r2SCAN+D4+SOC run on H₂HgNCl (Pmma, orthorhombic), free-standing 2D crystal, N = 2 layers finished: valence band maximum below the vacuum level = 8.03 eV
HSE run on Sc₂VC₂ (C2/c, monoclinic) finished: average DOS within approximately ±0.2 eV of the Fermi level = 0.320 states/eV per atom
PBEsol+SOC run on (110) RhNiCuZn surface (F-43m, cubic), film 4.1 angstroms in thickness finished: average DOS within approximately ±0.2 eV of the Fermi level = 1.371 states/eV per atom, largest single-site spin moment (m_max) = 0.477 Bohr magnetons, magnitude of the largest atomic orbital magnetic moment = 0.061 Bohr magnetons
MVS run on Be₄SO₃ (Imma, orthorhombic) finished: theoretical VBM–CBM gap = 5.11 eV
r²SCAN run on MgCd₃SeTe₃ (Amm2, orthorhombic), chlorine on the selenium site (Cl_Se), 1 of 4 replaced finished: a-axis lattice constant = 4.595 Å, b-axis length = 9.109 Å, unit-cell parameter c = 12.86 Å, ⟨d⟩ from the doped site to its 4 NNs = 2.848 Å, change in cell volume per atom = 1.383 %
r²SCAN run on PtPd3 (P-6m2), (11-20) surface, 8.2 Å film finished: surface energy γ = 1.89 J/m2
HSE run on YAg₇Al₅ (C2, monoclinic), gallium on the aluminum site (Ga_Al) (next to 6 Ag and 4 Al), 1 of 10 replaced finished: substitution energy = 0.07 eV
r²SCAN run on (100) AgCu₄Al₂ surface (I4/mmm, tetragonal), film 6.0 angstroms in thickness (remark: doubtful: the cells may differ in a second way, such as a distortion that only some of them made, so their differences needn't come from the stated change) finished: E_vac − EF = 4.03 eV
r2SCAN+D3(BJ) run on Cu6Zn (R-3), (10-11) surface, 8.5 Å film finished: average DOS within approximately ±0.2 eV of the Fermi level = 0.328 states/eV per atom
r2SCAN+D3(BJ) run on Cu₃Si (tricopper silicide) (Pmmn, orthorhombic), neutral copper vacancy (V_Cu) (site 2 of 2), Si-rich limit, 32-atom supercell (remark: doubtful: it includes the strain energy of another functional's geometry) finished: defect formation enthalpy ΔHf = 0.84 eV
TASK run on MgS (magnesium sulphide) (Cmc2₁, orthorhombic) finished: hole effective mass (harmonic mean over directions) = 0.875 m₀
r²SCAN run on MoPdSe₄ (P2₁/c, monoclinic) (remark: doubtful: a missing or small moment may come from starting with too little spin, or none) finished: theoretical density = 7.304 g/cc, average nearest-neighbour interatomic distance = 2.513 Å, a-axis lattice constant = 6.115 Å, b-axis length = 6.196 Å, unit-cell parameter c = 6.219 Å, average distance from Mo to its 6 nearest neighbors = 2.511 Å
SOGGA run on NiS₂ (nickel disulfide), (100)-cut slab, thickness ≈ 9 Å finished: average DOS within approximately ±0.2 eV of the Fermi level = 0.723 states/eV per atom
r²SCAN run on Ca₄Ir₂Rh₂AlGa (C2, monoclinic) finished: volume = 20.4 Å^3/atom
r²SCAN run on Tl₂PdHgCl₆ (C2/m, monoclinic), lead on the thallium site (Pb_Tl), 1 of 6 replaced finished: a-axis lattice constant = 11.50 Å, b-axis length = 6.920 Å, unit-cell parameter c = 8.048 Å, ⟨d⟩ from the doped site to its 9 NNs = 3.231 Å, change in cell volume per atom = -1.007 %
HSE run on (110) CaZnTeO₅ surface (C2/c, monoclinic), film 10.1 angstroms in thickness finished: surface energy γ = 0.72 J/m2
HSE06+D3(BJ) run on CdSnZn2O4 (Pm) finished: theoretical largest gap near EF = 1.283 eV, theoretical HOMO-LUMO gap = 1.283 eV
optB86b-vdW run on Pt₄In, (100)-cut slab, roughly 9 Å in thickness, corresponding to a {310} face of the cubic parent finished: E_vac − EF = 5.21 eV
GGA-PBEsol run on Ba₂Sr₃Ga₅Sn (P-6m2, hexagonal), neutral gallium vacancy (V_Ga) (3-fold site), calculated in a cell of 33 atoms finished: average DOS within approximately ±0.4 eV of the Fermi level = 0.391 states/eV per atom
HSE run on Y₄SiSb₂ (I-42d, tetragonal), arsenic on the antimony site (As_Sb), 1 of 8 replaced finished: average DOS within approximately ±0.4 eV of the Fermi level = 0.698 states/eV per atom
r2SCAN+SOC run on (11-20) Hf₄C₂AsSe surface (P-6m2, hexagonal), film 8.5 angstroms in thickness (remark: doubtful: it includes the strain energy of another functional's geometry) finished: surface energy γ = 2.19 J/m2
r²SCAN run on TiNb2As (P1) finished: average DOS within approximately ±0.4 eV of the Fermi level = 0.745 states/eV per atom
HSE run on L12 AuCu₃ (Pm-3m, cubic), lutetium on the gold site (Lu_Au), 1 of 8 replaced (remark: doubtful) finished: substitution energy = 0.10 eV
PBEsol+SOC run on (010) ZrMnGe surface (Pnma, orthorhombic), film 3.7 angstroms in thickness finished: E_vac − EF = 4.06 eV